Simulation summary

The (010) surface of LuHOSe (P21/m) (5.8 Å film) was studied in AM05 (remark: doubtful: it includes the strain energy of another functional's geometry), where its specific surface energy equals 0.78 J m⁻².

A (110) slab of tetragonal Ti2CoPd (P4/mmm, tetragonal) (t_film = 5.9 Å) was studied in PBEsol, where its specific surface energy equals 2.02 J m⁻².

A (110) slab of orthorhombic Ni5Ge (Cmme, orthorhombic) (t_film = 4.0 Å) was studied in BEEF-vdW (remark: doubtful: it includes the strain energy of another functional's geometry), where its specific surface energy equals 1.61 J m⁻².

Within BEEF-vdW, a (11-20) slab of rhombohedral La6RhCo (R-3, rhombohedral) (t_film = 10.1 Å) (remark: doubtful: it includes the strain energy of another functional's geometry) is found to have a specific surface energy of 0.87 J m⁻².

Within WC, a (010) slab of orthorhombic CdTe (Pbca, orthorhombic) (t_film = 18.4 Å) (remark: doubtful: it includes the strain energy of another functional's geometry) is found to have a specific surface energy of 0.16 J m⁻².

The (110) surface of AgZn4 (I4/m) (8.7 Å film) was studied in SevenNet-0 (machine-learned potential), where its specific surface energy equals 0.80 J m⁻².

A (010) slab of orthorhombic Ga3NP2 (Imm2, orthorhombic) (t_film = 5.5 Å) was studied in PBEsol, where its specific surface energy equals 1.05 J m⁻².

Within HSE06, a (010) slab of orthorhombic Cu2SnTe3 (Imm2, orthorhombic) (t_film = 19.3 Å) (remark: doubtful: it includes the strain energy of another functional's geometry) is found to have a specific surface energy of 0.23 J m⁻².

Within BEEF-vdW, a (100) slab of monoclinic HfAu5 (C2/m, monoclinic) (t_film = 13.2 Å) (remark: doubtful: it includes the strain energy of another functional's geometry) is found to have a specific surface energy of 0.93 J m⁻².

A (10-10) slab of rhombohedral YSc2Pd4In (R-3m, rhombohedral) (t_film = 6.7 Å) was studied in r2SCAN, where its specific surface energy equals 1.36 J m⁻².

A (11-20) slab of rhombohedral SrIrCuZn (R3m, rhombohedral) (t_film = 10.7 Å) was studied in optB88-vdW (remark: doubtful: it includes the strain energy of another functional's geometry), where its specific surface energy equals 1.13 J m⁻².

Within PBEsol, a (001) slab of tetragonal VNi (P4/nmm, tetragonal) (t_film = 10.8 Å) is found to have a specific surface energy of 3.47 J m⁻².

A (11-20) slab of rhombohedral Ga3AlN2P2 (R3m, rhombohedral) (t_film = 8.8 Å) was studied in HSE06 (remark: doubtful: it includes the strain energy of another functional's geometry), where its specific surface energy equals 0.46 J m⁻².

A (101) slab of tetragonal Ta2Al (I4/mcm, tetragonal) (t_film = 13.9 Å) was studied in HSE06 (remark: doubtful: it includes the strain energy of another functional's geometry), where its specific surface energy equals 2.60 J m⁻².

A (100) slab of tetragonal V7Ru (I4/mmm, tetragonal) (t_film = 10.5 Å) was studied in r2SCAN, where its specific surface energy equals 2.83 J m⁻².

A (11-20) slab of rhombohedral KMg2Cd2As3 (R-3m, rhombohedral) (t_film = 8.8 Å) was studied in r2SCAN, where its specific surface energy equals 0.52 J m⁻².

The (110) surface of CaPtAl4 (Cmcm) (4.0 Å film) was studied in vdW-DF-cx (remark: doubtful: it includes the strain energy of another functional's geometry), where its specific surface energy equals 1.44 J m⁻².

Within SevenNet-l3i5 (machine-learned potential), a (10-10) slab of trigonal FeCo3 (P-3m1, trigonal) (t_film = 6.4 Å) is found to have a specific surface energy of 2.23 J m⁻².

Within r2SCAN, a (001) slab of monoclinic RuAsSe (P2_1/c, monoclinic) (t_film = 8.5 Å) is found to have a specific surface energy of 0.93 J m⁻².

Within PBEsol, a (11-20) slab of trigonal HfTiN (P3m1, trigonal) (t_film = 15.5 Å) is found to have a specific surface energy of 2.40 J m⁻².

The (100) surface of LaRhPdGa2 (P4/nmm) (8.7 Å film) was studied in LDA (remark: doubtful: it includes the strain energy of another functional's geometry), where its specific surface energy equals 1.46 J m⁻².

A (100) slab of tetragonal Ir4Pt5 (I4/mmm, tetragonal) (t_film = 16.5 Å) was studied in r2SCAN, where its specific surface energy equals 2.27 J m⁻².

Within PET-MAD-S 1.6 (machine-learned potential), a (110) slab of tetragonal Mg3Zn2Sn (P4/mmm, tetragonal) (t_film = 11.7 Å) is found to have a specific surface energy of 0.71 J m⁻².

Within HSE06, a (11-20) slab of rhombohedral Hf2ZrN2 (R3m, rhombohedral) (t_film = 9.6 Å) (remark: doubtful: it includes the strain energy of another functional's geometry) is found to have a specific surface energy of 2.35 J m⁻².